(110) bcc iron surface (space group Im-3m, No. 229), 10.0 Å thick; DFT-PBE; mean density of states in a window of roughly ±0.2 eV centred on EF: 1.108 states/eV per atom; maximum site-projected spin moment: 2.640 μ_B
zinc-blende SiGe; DFT-PBE; polycrystalline longitudinal sound velocity: 6.261 km/s; transverse sound velocity vt of the polycrystalline aggregate: 3.823 km/s; elastic Debye temperature θD: 447.8 K
(010) sodium nitrite surface (space group Imm2, No. 44), 13.5 Å thick; PBEsol+D3(BJ) (remark: doubtful: it includes the strain energy of another functional's geometry); γ_surf: 0.50 J/m^2
mixed-valence perovskite CsAuI3; DFT-PBE; E_form: -0.85 eV/atom
MoSi2-type Ti2Zn, Cd_Zn, site fraction 1/9; DFT-PBEsol; mean density of states in a window of roughly ±0.4 eV centred on EF: 0.905 states/eV per atom
tin germanide SnGe3 (space group P3m1, No. 156); DFT (LDA) (remark: doubtful: the average over energy may be far from the value at the Fermi level itself, and can even change the other way); mean density of states in a window of roughly ±0.4 eV centred on EF: 0.102 states/eV per atom
calcium fluoride, (111) surface slab, thickness ≈ 9 Å, Cl substituted for the outermost F; hybrid DFT (HSE06); ionization energy: 9.56 eV
(001) nickel surface, 10.6 Å thick; DFT-PBEsol; degree of spin polarisation around EF: -81.77 %; maximum site-projected spin moment: 0.728 μ_B
(0001) beta-silicon nitride surface (space group P6_3/m, No. 176), 5.9 Å thick; DFT (LDA) (remark: doubtful: it includes the strain energy of another functional's geometry); γ_surf: 2.95 J/m^2 [measured: Si3N4 (phase not stated): mean surface energy 1.8 J/m² (clean powder)]
CsRbAgInCl6 (space group F-43m, No. 216); DFT-PBE; Voigt–Reuss–Hill shear modulus: 8.78 GPa; modulus of elasticity (Hill average): 23.65 GPa; frequency of the highest optical mode at Γ in the computed cell: 261.4 cm^-1; νH: 0.346; polycrystalline longitudinal sound velocity: 3.200 km/s; transverse sound velocity vt of the polycrystalline aggregate: 1.552 km/s
hafnium tantalum silicide HfTaSi2 (space group R-3m, No. 166); MACE-MPA-0 (machine-learned potential); compression modulus: 123 GPa
gallium aluminum phosphide GaAlP2 (space group P3m1, No. 156); PET-OMAD-S (machine-learned potential); volume per atom: 20.3 Å3/atom
Ta2NbN3 (space group P-6), Zr substituting for Ta (3-fold site), 1 in 12; LAK; mean density of states in a window of roughly ±0.4 eV centred on EF: 0.083 states/eV per atom
CoNiSi2 (space group P21), (001) surface, 4.5 Å film; DFT (r2SCAN); mean density of states in a window of roughly ±0.2 eV centred on EF: 0.506 states/eV per atom
NbMo2S3Se3 (space group Cm, No. 8), isolated sheet, 1 monolayer; DFT (LDA) (remark: doubtful: it includes the strain energy of another functional's geometry); E_form: -0.93 eV/atom
(001) potassium chloride surface, 15.6 Å thick; PBE0@PBE; theoretical minimum direct energy gap: 7.050 eV [measured: bulk KCl (rock salt, Fm-3m): band gap 8.7 eV (mostly low-temperature values)]
ScAlO3 (space group R3c), (11-20) surface, 10.1 Å film; DFT-PBEsol; γ_surf: 1.61 J/m^2
TaMo2ReS4Te4 (space group Pm, No. 6); DFT-PBEsol (remark: doubtful: it includes the strain energy of another functional's geometry); E_form: -0.58 eV/atom
magnesium palladium oxide Mg2Pd3O8 (space group P6_3mc, No. 186); DFT-PBEsol; lattice parameter a: 6.075 angstrom; cell parameter along the c axis: 9.042 angstrom
SrMgScCd intermetallic, (110) surface slab, thickness ≈ 8 Å, Ba substituted for the outermost Sr; DFT (LDA); electron work function: 3.04 eV
titanium orthosilicate (space group I4_1md, No. 109); rigid-ion Morse (force field) (remark: without LO-TO splitting); highest-frequency Γ mode without LO–TO splitting: 983 cm^-1
HfSSe (space group P2/m, No. 10), isolated sheet, 3L; DFT (LDA); ionization energy: 5.97 eV
bismuth oxysulfide (space group P-3m1, No. 164), Bi_i^{0}, 30-atom cell, μi = μi(pure element); PBE+D3(BJ); defect formation energy: 4.12 eV
magnesium zinc mercury telluride MgZn2HgTe4 (space group I-42m, No. 121); SevenNet-l3i5 (machine-learned potential); Voigt–Reuss–Hill shear modulus: 15.63 GPa; modulus of elasticity (Hill average): 41.33 GPa; stiffness matrix element C11: 50.30 GPa; stiffness matrix element C12: 32.65 GPa; stiffness matrix element C13: 32.82 GPa; stiffness matrix element C33: 51.74 GPa
ScNbGa2 intermetallic (space group P4/mmm, No. 123), (110) face, 6.1 Å thick; PW91 (remark: doubtful: it includes the strain energy of another functional's geometry); γ_surf: 1.16 J/m^2
niobium tin sulfide NbSn2S6 (space group P-3m1, No. 164), P_S (site 3 of 3), site fraction 1/24; PBE+D3(BJ); substitution energy: 1.47 eV
Pt2Mo-type VNi2 (space group Immm), (110) surface, 10.3 Å film; DFT (LDA); electron work function: 4.82 eV
TiNiAl4 (space group Amm2); PET-OMat-S (machine-learned potential); Voigt–Reuss–Hill shear modulus: 68.55 GPa; modulus of elasticity (Hill average): 170.7 GPa; νH: 0.245; polycrystalline longitudinal sound velocity: 7.088 km/s; transverse sound velocity vt of the polycrystalline aggregate: 4.120 km/s; elastic Debye temperature θD: 555.6 K
tin ditelluride (space group I4_1/amd, No. 141), Sn_Te^{0}, 24-atom host supercell; r2SCAN+rVV10; mean density of states in a window of roughly ±0.4 eV centred on EF: 0.438 states/eV per atom
GeSb2Te4 (space group R3m); rev-vdW-DF2; volume per atom: 31.2 Å3/atom
(11-20) WC-type molybdenum monocarbide surface, 8.7 Å thick; DFT-PBE; electron work function: 4.24 eV [measured: MoC (phase not stated): work function 3.8 eV]
(11-20) Al2CTe surface (space group R3m, No. 160), 5.4 Å thick; WC; conduction band minimum below the vacuum level: 4.13 eV